Calculations on K2Ga3 [I4/mmm] with r²SCAN yield a magnetic moment per atom of 0.00 μB/atom.
With r2SCAN+rVV10, we obtain for gunningite (ZnSO4·H2O) a bulk modulus of 66 GPa.
Calculations on Sr3AsN [Pm-3m] with r²SCAN yield a formation energy of -1.07 eV/atom.
Calculations on V2Ga4O9 [No. 165] with HSE yield an average volume per atom of 9.8 Å³ per atom.
With QSGW with the vertex, we obtain for Cs2GeSe3 [No. 12] a fundamental gap from vertex-corrected quasiparticle self-consistent GW of 3.79 eV and a minimum direct band gap from QSGW with vertex corrections of 3.92 eV.
Calculations on BaCl2O6 [No. 43] with r²SCAN yield a formation energy of -0.87 eV/atom. As measured, BaCl2O6 (phase not stated) has a formation enthalpy of -181.7 kcal/mol (298 K).
Calculations on BiAg3O4 [No. 194] with HSE yield a calculated bandgap energy of 0.00 eV.
Calculations on a (001)-oriented surface of Co2GeP [No. 31] (ISPIN = 1) with r²SCAN yield an E_surf of 1.99 J/m2.
Calculations on Fe3MnBi4O12 [No. 1] with HSE yield a formation energy of -1.43 eV/atom.
Calculations on a (10-1)-oriented surface of P2Br4 [No. 2] with r2SCAN+D4 yield an E_surf of 0.10 J/m2.
With r2SCAN+rVV10, we obtain for a (031)-oriented surface of Bi2O2S [No. 58] an E_surf of 0.69 J/m2.
Calculations on Ru5La2B4 [No. 69] with r²SCAN yield a theoretical density of 8.68 g cm⁻³, an E_compound − E_competing phases of 44 meV per atom, a cohesive energy E_c of 6.32 eV/atom and a D(E_F) of 0.61 per eV per atom.
With r²SCAN, we obtain for VTl2F6 [No. 139] a calculated minimum vertical gap between the valence and conduction bands of 0.92 eV.
Calculations on AlSiO3 [No. 162] with r2SCAN+rVV10 yield a modulus of rigidity of 97 GPa and a Young's modulus E of 243 GPa.
Calculations on WC-type VN (along: 0 0 1) with GGA-PBEsol yield an ideal tensile strength σ_ideal of 130.6 GPa and a tensile strain at maximum stress of 32 %.
With r²SCAN, we obtain for gamma-AgI a magnetic moment per atom of 0.00 μB/atom.
Calculations on Bi2O3 [No. 164] with r²SCAN yield a theoretical density of 10.10 g cm⁻³, an E_compound − E_competing phases of 104 meV per atom and a cohesive energy E_c of 3.80 eV/atom. As measured, Bi2O3 (P21/c) has a cohesive energy of 1735.6 kJ/mol (298.15 K, enthalpy of atomisation at 298 K). As measured, Bi2O3 (α (bismite), P21/c) has a density of 9.371 g/cm³ (298 K, X-ray density).
Calculations on MnAgF6 [No. 2] with r2SCAN+U yield a formation energy of -2.08 eV/atom.
With the RPA on the bulk modulus (on r2SCAN's orbitals), we obtain for hexagonal antiperovskite Ba3SbN a bulk modulus in the random-phase approximation of 31 GPa.
With r²SCAN, we obtain for Ga5Rh4Fe [No. 123] a formation energy of -0.58 eV/atom.
Calculations on FeAl6Si2 [P-62m] with r²SCAN yield a bulk modulus of 102 GPa.
Calculations on Pb3CdSe4 [Pm-3m] with HSE yield a calculated bandgap energy of 0.00 eV.
Calculations on Al2CaSb2O7 [No. 155] with AFQMC on cohesion (with the RPA's size correction) yield an atomisation energy per atom calculated with AFQMC of 5.33 eV/atom and a correlation share of E_coh of 37.2 %.
Calculations on Ra2HBr2F [No. 129] with r²SCAN yield a bulk modulus of 34 GPa.